- tetragonal K2PtCl4(001) deposited on tetragonal CuInSe2(110), fit 2: r²SCAN+rVV10 work of separation W_sep 0.304 J m-2, shortest nearest-neighbor distance across the interface 2.68 Å, interface dipole potential -2.21 eV
- pyrite-type CuS2(100) deposited on β-Mo2N(001): r²SCAN+rVV10 work of separation W_sep 2.60 J m-2, shortest nearest-neighbor distance across the interface 2.41 Å, contact potential across the interface 1.68 eV
- oP10-CrB4(101) deposited on antifluorite Rh2P(100): r²SCAN+rVV10 work of separation W_sep 4.50 J m-2, shortest nearest-neighbor distance across the interface 2.12 Å, contact potential across the interface 0.633 eV
- rhombohedral Ge4As2Te7(0001) deposited on rhombohedral ScCl3(0001): r²SCAN+rVV10 work of separation W_sep 0.185 J m-2, shortest nearest-neighbor distance across the interface 3.69 Å, interface dipole potential 0.00923 eV
- cubic ZrRh3(111) deposited on hexagonal La(0001): r²SCAN+rVV10 work of separation W_sep 3.71 J m-2, shortest nearest-neighbor distance across the interface 2.45 Å, contact potential across the interface 1.03 eV
- X1-La2SiO5(010) deposited on cubic ScPtSb(110): r²SCAN+rVV10 work of separation W_sep 1.42 J m-2, shortest nearest-neighbor distance across the interface 2.05 Å, interface dipole potential -2.06 eV
- hexagonal ZnS(10-10) [4H polytype] deposited on trigonal Tm2O2S(0001): r²SCAN+rVV10 work of separation W_sep 0.957 J m-2, shortest nearest-neighbor distance across the interface 2.01 Å, interface dipole potential 1.19 eV
- fcc Al(111) deposited on tetragonal Ti5Te4(110): r²SCAN+rVV10 work of separation W_sep 1.00 J m-2, shortest nearest-neighbor distance across the interface 2.78 Å, contact potential across the interface 0.279 eV
- hexagonal TiB2(0001) deposited on tetragonal Ba4As2O(001), fit 3: r²SCAN+rVV10 (remark: this method failed a lab check: work of separation) work of separation W_sep 1.65 J m-2
- monoclinic MgGeO3(110) deposited on tetragonal Bi2O2Se(103): r²SCAN+rVV10 work of separation W_sep 0.882 J m-2, shortest nearest-neighbor distance across the interface 1.99 Å, interface dipole potential 0.157 eV
- hexagonal AuSn(10-10) deposited on β-Mo2N(001): r²SCAN+rVV10 work of separation W_sep 2.30 J m-2, shortest nearest-neighbor distance across the interface 2.62 Å, contact potential across the interface 0.655 eV
- hexagonal Nd(0001) deposited on tetragonal Y2BiO2(001), fit 2: r²SCAN+rVV10 work of separation W_sep 2.50 J m-2, shortest nearest-neighbor distance across the interface 3.14 Å, contact potential across the interface -1.90 eV